Calculated properties

At the r²SCANh level, Mo4O8Si (space group #216) shows a calculated least direct gap of 2.14 eV, a calculated band gap with spin-orbit coupling of 1.79 eV and a density of 6.46 g/cm³.
In the lab, Mg2SiO4 (forsterite, Pnma) shows a band gap of 8.8 eV (298 K, approximate value). According to HSE06, Mg2SiO4 (space group I-42d) has a calculated least direct gap of 6.44 eV.